Computed values

Cr8InGa [P4/m], 1 + 1 superlattice; AM05 (remark: not the ground state; doubtful: it includes the strain energy of another functional's geometry); heat of formation 0.15 eV atom⁻¹
La2CuAuIn2Ga4 [Pmm2], 1 + 1 superlattice; optPBE-vdW (remark: doubtful: it includes the strain energy of another functional's geometry); heat of formation -0.52 eV atom⁻¹
L10 NiFe; r²SCAN; heat of formation -0.10 eV atom⁻¹
SrPbH2O2ClBr [P3m1], 1 + 1 superlattice; SCAN; heat of formation -1.76 eV atom⁻¹
Tl2K2SeS [P21/c], 2 + 2 superlattice; GGA-PBEsol; heat of formation -0.71 eV atom⁻¹
europium hydride chloride [P4/nmm]; SevenNet-0 (machine-learned potential); heat of formation -1.59 eV atom⁻¹
nickel digermanide [Pnnm]; SevenNet-0 (machine-learned potential); heat of formation -0.18 eV atom⁻¹
Rh10SnPb [Cmmm], 2 + 2 superlattice; r²SCAN; heat of formation -0.05 eV atom⁻¹
FeCo3Al2 [P4/mmm]; r²SCAN (remark: doubtful: it includes the strain energy of another functional's geometry); heat of formation -0.45 eV atom⁻¹
TaMn2B [Cmcm]; GGA-PBEsol; heat of formation -0.52 eV atom⁻¹
Ba4PbP [P4/mmm]; PET-OMat-S (machine-learned potential); heat of formation -0.62 eV atom⁻¹
Sn2ZnCdTe4 [P3m1], 2 + 2 superlattice; optPBE-vdW; heat of formation -0.24 eV atom⁻¹
LiIrNiGa [F-43m]; r²SCAN; heat of formation -0.40 eV atom⁻¹
Hg4SrAs2 [R-3m]; LAK (remark: doubtful: it includes the strain energy of another functional's geometry); heat of formation 0.06 eV atom⁻¹
Sr3Ca3Zn2 [Pmmm], 1 + 1 superlattice; BEEF-vdW (remark: doubtful: it includes the strain energy of another functional's geometry); heat of formation -0.11 eV atom⁻¹
Y3ZrIr2Rh2 [P4mm], 2 + 2 superlattice; PET-OMAD-S (machine-learned potential); heat of formation -0.80 eV atom⁻¹
BaCaAg [Cmcm]; r²SCAN; heat of formation -0.15 eV atom⁻¹
Ga3AsSb2 [F222]; HSE; heat of formation 0.04 eV atom⁻¹
Co2PtAl3 [P4/mmm]; SevenNet-0 (machine-learned potential) (remark: doubtful: it relaxed to a cell whose proportions differ from the given one's by over 8%); heat of formation -0.76 eV atom⁻¹
PbZrO3 [Amm2]; MACE-MPA-0+D3(BJ) (machine-learned potential); heat of formation -2.64 eV atom⁻¹
Fe4PtNi [P6/mmm]; PET-OMat-S (machine-learned potential); heat of formation 0.01 eV atom⁻¹
YSeS [Pmmm], 1 + 1 superlattice; WC (remark: doubtful: it includes the strain energy of another functional's geometry); heat of formation -1.78 eV atom⁻¹
Ag4SbBi [F-43m]; rev-vdW-DF2 (remark: doubtful: it includes the strain energy of another functional's geometry); heat of formation 0.08 eV atom⁻¹
HfZrCoNi [Amm2]; GGA-PBEsol; heat of formation -0.45 eV atom⁻¹